* Ni2PbSi [Pbcm]: r2SCAN density 9.59 g/cm^3, E$_{hull}$ (compound itself excluded from the hull) 243 meV atom⁻¹, atomisation energy per atom 4.35 eV/atom, D(E$_{F}$) 0.51 per eV per atom
* Li5Ni2Fe5O12 [C2]: r2SCAN density 4.86 g/cm^3, atomisation energy per atom 4.87 eV/atom
* HfTiP [Pnma]: r2SCAN density 8.87 g/cm^3, E$_{hull}$ (compound itself excluded from the hull) -83 meV atom⁻¹, atomisation energy per atom 6.02 eV/atom, D(E$_{F}$) 0.72 per eV per atom
* CaZrMn$_{4}$Si$_{4}$ [P4/mmm]: r2SCAN density 5.03 g/cm^3, E$_{hull}$ (compound itself excluded from the hull) 45 meV atom⁻¹, atomisation energy per atom 4.45 eV/atom, D(E$_{F}$) 0.36 per eV per atom
* Sr$_{2}$NdMn$_{3}$O$_{9}$ [C2/c]: r2SCAN density 6.23 g/cm^3, E$_{hull}$ (compound itself excluded from the hull) 7 meV atom⁻¹, D(E$_{F}$) 0.04 per eV per atom
* BaHgS$_{2}$ [Pmc2$_{1}$]: r2SCAN density 5.87 g/cm^3, E$_{hull}$ (compound itself excluded from the hull) -31 meV atom⁻¹, atomisation energy per atom 3.49 eV/atom; vs experiment: density 5.92 g/cm³ (measured density)
* PbMg$_{2}$Cl$_{6}$ [P$\bar{3}$1m]: r2SCAN density 3.42 g/cm^3, E$_{hull}$ (compound itself excluded from the hull) 15 meV atom⁻¹, atomisation energy per atom 3.45 eV/atom
* Ca$_{2}$BeSi$_{2}$O$_{7}$ [P$\bar{4}$2$_{1}$m]: r2SCAN density 3.12 g/cm^3, E$_{hull}$ (compound itself excluded from the hull) -11 meV atom⁻¹, atomisation energy per atom 6.34 eV/atom; vs experiment: density 3.03 g/cm³ (gugiaite)